First-principles data

rVV10 predicts that monoclinic NbCdI4 in C2/m, #12 (using the VCdI4 cell parameters) (remark: doubtful: the cells may be in different spin or electronic states, so their differences needn't come from the stated change) has a lowest optical-branch frequency at the BZ center (negative for an imaginary mode) of 40.82 cm^-1. PET-OMat-S (machine-learned potential) gives HfCu2 in P6/mmm a cell volume per atom of 15.1 Å^3/atom. PBEsol+SOC predicts that hexagonal Fe3GaSn2 in P6/mmm, #191 has a magnetization M of 0.00 Bohr magnetons per atom. MACE-MPA-0 (machine-learned potential) gives cubic Pd3In in Pm-3m, #221 ((111) in-plane biaxial strain of -1.5%) a strain energy Es of 5.345 meV atom⁻¹ and a mean in-plane stress σ∥ (positive = tensile) of -3.519 GPa.